DFT results

With harmonic phonons in HSE06 (as a correction to r²SCAN's), we obtain for Nb2CaO4 [Pbcm, No. 57] a HSE06-calculated single-axis √⟨u²⟩ of O at T = 298 K of 0.064 Å and a centroid of the O partial phonon DOS (HSE06) of 477 1/cm.